Calculated properties

compound  symmetry  case  method  remark  result
Na2CdZnF6  Fm-3m  -  GW (G0W0 from PBE)  -  computed VBM–CBM gap 6.04 eV
Be2SnGeP4  I-4, no. 82  biaxially strained by -1.5% in the (001) plane  r2SCAN meta-GGA  without LO-TO splitting  highest phonon wavenumber at q = 0 (without LO–TO splitting) 611 cm⁻¹
RuIn2  P4/mmm, no. 123  -  MACE-MPA-0 (machine-learned potential)  without LO-TO splitting  highest phonon wavenumber at q = 0 (without LO–TO splitting) 195 cm⁻¹
AlGaS2F2  Pm  -  PET-MAD-S 1.6+D3(BJ) (machine-learned potential)  -  highest Γ-point phonon frequency of the simulation cell 821.3 cm⁻¹; mixing energy relative to GaSF and AlSF in the P3m1 structure -1.477 meV/atom
Li3BrICl  Cc, no. 9  -  DFT (PBEsol)  -  low-frequency dielectric constant 5.1
NiIn2  P4/mmm, no. 123  -  MS1  -  mean atomic volume 19.3 Å³ per atom
Zn2ScPd3  P4/mmm, no. 123  -  optB88-vdW  doubtful: it includes the strain energy of another functional's geometry  enthalpy of formation -0.69 eV per atom
AsSBr  P21/m, no. 11  -  MACE-MPA-0+D3(BJ) (machine-learned potential)  -  Voigt–Reuss–Hill shear modulus 8.26 GPa; polycrystalline Young's modulus (Hill) 22.10 GPa; Poisson's ratio (Voigt–Reuss–Hill average) 0.338
MgLa2SiO6  R-3, no. 148  -  r2SCAN+D3(BJ)  -  mean atomic volume 10.9 Å³ per atom
Sr2Sc2O5  P4/mmm, no. 123  -  BLYP  without LO-TO splitting  highest phonon wavenumber at q = 0 (without LO–TO splitting) 733 cm⁻¹
Ca3Mg  Pm-3m, no. 221  -  HSE06 hybrid DFT  -  enthalpy of formation 0.00 eV per atom
CaRuPb2O6  R-3, no. 148  -  HISS  -  mean atomic volume 13.6 Å³ per atom
CdNbPd2  P4/mmm, no. 123  -  HSE06 hybrid DFT  -  computed VBM–CBM gap 0.00 eV
La6SbAs3Se2  C2, no. 5  -  vdW-DF2  -  enthalpy of formation -1.72 eV per atom
AuCuIn2Te4  I-42m, no. 121  -  r2SCAN+D3(BJ)-ATM  -  mean atomic volume 31.3 Å³ per atom
BaNb2O6  C2/m  -0.8% uniaxial strain along [001]  DFT (PBEsol)  -  frequency of the lowest Γ-point optical mode (negative values denote imaginary frequencies) 82.82 cm⁻¹